Calculated properties

Within DFT-r2SCAN, Sr2MnTeO6 (C2/m) is found to have a largest spin moment on one atom of 4.453 μB.
Within DFT-PBE, LuNiSn (Pnma) is found to have a largest spin moment on one atom of 0.000 μB.